NaSr3Si4 (space group Pmm2, #25) by r²SCAN -> polarization contrast in reflectance at 300 nm 16 points